{"compound": "ordered CaS0.8Se0.2", "space_group": "C2/m", "system": "+0.75% [001]/[010] shear strain", "method": "PET-OMat-S (machine-learned potential)", "energy relative to the unstrained structure [meV per atom]": 0.173, "shear stress component [GPa]": 0.310}
{"compound": "Y4Hf3", "space_group": "I4/mmm", "system": "+1% biaxial strain in the (001) plane", "method": "GGA-PBEsol", "energy relative to the unstrained structure [meV per atom]": 0.870, "average of the two in-plane principal stresses (tension taken as positive) [GPa]": 0.677}
{"compound": "Al3B4N6As", "space_group": "R3m", "system": "(0001) in-plane biaxial strain of -0.8%", "method": "PET-MAD-S 1.6 (machine-learned potential)", "energy relative to the unstrained structure [meV per atom]": 1.841, "average of the two in-plane principal stresses (tension taken as positive) [GPa]": -4.210}
{"compound": "Sr2PdLiAs2", "space_group": "P-6m2", "system": "uniaxial strain ∥ [010]: -1%", "method": "PET-MAD-S 1.6 (machine-learned potential)", "energy relative to the unstrained structure [meV per atom]": 0.584, "uniaxial stress σ (positive in tension) [GPa]": -0.759}
{"compound": "Ni2MnSb", "space_group": "Pm-3m", "system": "(001) in-plane biaxial strain of -2.4%", "method": "MACE-MPA-0 (machine-learned potential)", "energy relative to the unstrained structure [meV per atom]": 5.063, "average of the two in-plane principal stresses (tension taken as positive) [GPa]": -2.353}
{"compound": "InGa3P2Sb2", "space_group": "Cmm2", "system": "uniaxial strain ∥ [100]: -3%", "method": "r²SCAN", "energy relative to the unstrained structure [meV per atom]": 7.788, "uniaxial stress σ (positive in tension) [GPa]": -3.225}
{"compound": "KNbO3", "space_group": "Pm-3m", "system": "+0.5% uniaxial strain along [001]", "method": "LDA", "energy relative to the unstrained structure [meV per atom]": 0.407, "uniaxial stress σ (positive in tension) [GPa]": 2.093}
{"compound": "chalcopyrite CuGaS2", "space_group": "I-42d", "system": "uniaxial [110] strain of -3%, laterally clamped", "method": "HSE", "remark": "doubtful: two programs disagree under PBEsol", "energy relative to the unstrained structure [meV per atom]": 7.844}
{"compound": "La2CoGa8", "space_group": "P4/mmm", "system": "uniaxial strain ∥ [100]: +1%", "method": "PET-OMat-S (machine-learned potential)", "energy relative to the unstrained structure [meV per atom]": 0.659, "uniaxial stress σ (positive in tension) [GPa]": 1.018}
{"compound": "CoNiSi2", "space_group": "Pmn21", "system": "+5.4% [010]/[001] shear strain", "method": "GFN1-xTB (tight binding)", "energy relative to the unstrained structure [meV per atom]": 9.207, "shear stress component [GPa]": 4.173}
{"compound": "NiCuAl2", "space_group": "Imm2", "system": "(001) in-plane biaxial strain of +3%", "method": "r²SCAN", "remark": "doubtful", "energy relative to the unstrained structure [meV per atom]": 17.61}
{"compound": "PdCu4", "space_group": "P42/m", "system": "(001) in-plane biaxial strain of +2.4%", "method": "MEAM (force field)", "energy relative to the unstrained structure [meV per atom]": 4.815, "average of the two in-plane principal stresses (tension taken as positive) [GPa]": 2.546}
{"compound": "Ba3Sc4O9", "space_group": "R-3", "system": "biaxially strained by -3% in the (0001) plane, cell otherwise fixed", "method": "PET-MAD-S 1.6+D3(BJ) (machine-learned potential)", "energy relative to the unstrained structure [meV per atom]": 28.18, "average of the two in-plane principal stresses (tension taken as positive) [GPa]": -10.85}
{"compound": "Rb2PbTe2", "space_group": "Ibam", "system": "+0.75% biaxial strain in the (001) plane", "method": "PET-OMat-S (machine-learned potential)", "energy relative to the unstrained structure [meV per atom]": 0.411, "average of the two in-plane principal stresses (tension taken as positive) [GPa]": 0.178}
{"compound": "PtS", "space_group": "P42/m", "system": "+2% biaxial strain in the (100) plane", "method": "GGA-PBEsol", "energy relative to the unstrained structure [meV per atom]": 8.650, "average of the two in-plane principal stresses (tension taken as positive) [GPa]": 4.076}
{"compound": "Mn2Co4SiGe", "space_group": "P4/mmm", "system": "(001) in-plane biaxial strain of -2%", "method": "MACE-MPA-0 (machine-learned potential)", "energy relative to the unstrained structure [meV per atom]": 5.477, "average of the two in-plane principal stresses (tension taken as positive) [GPa]": -3.675}